First-principles data

Compound  Case  Method  Remark  C_Q(⁷¹Ga) [MHz]  Quadrupolar asymmetry
In-Ga-Zn oxide (amorphous, 3:1:1 metal atomic ratio)  Ga atom (bonded to 5 O; 3.70 Å from the defect) at an O vacancy with one H 3.9 Å away (charge +1; as H on metal; the missing O was bonded to 1 In and 3 Zn; the metals nearest to the vacant site are Zn at 2.0 Å, Zn at 2.1 Å, Zn at 2.4 Å, In at 2.5 Å and In at 3.0 Å)  DFT (r2SCAN)  such values missed their lab check; a learned potential made the glass  14.9  0.59